First-principles data

We ran r2SCAN on Mg2HfZrRh2Ga2 in P-4m2 (P-4m2 ordering, 33% unlike pairs) (remark: doubtful) and found that its energy relative to the P-4m2 order with 100% unlike pairs is 24.87 meV/atom.

When RbCsAg2Te2 in P-3m1 is calculated with r²SCAN+rVV10 (remark: doubtful: it includes the strain energy of another functional's geometry), the formation energy is -0.8 eV per atom.

We ran GFN1-xTB (tight binding) on Nb8Mn in I4/mmm and found that its volume is 18 Å³ per atom.

We ran LDA on α-magnesium pyrovanadate (ε = -3% along [010], all other strain components zero) and found that its energy relative to the unstrained cell is 5.779 meV/atom and its uniaxial stress, positive in tension is -5.435 GPa.

We ran PBEsol on Pb6Sn4Se4TeS5 in Pm and found that its computed smallest direct gap is 0.281 eV.

We ran HSE06+D3 on C4H15B11Br6Ge in P-1 and found that its density is 2.402 g/cm³, its mean distance to the nearest neighbour is 1.385 Å, its lattice constant a is 7.677 Å, its lattice constant b is 10.69 Å, its lattice constant c is 12.98 Å and its mean distance from the Ge site to its 3 nearest neighbours is 1.920 Å.

We ran OFR2 on LaIrSi in P213 (at 0.5 gigapascals) and found that its density of states within about 0.4 eV of the Fermi level is 0.389 states/eV per atom.

We ran MACE-MPA-0 (machine-learned potential) on Rb2TiWN4 in I-4 and found that its formation energy is -0.8 eV per atom.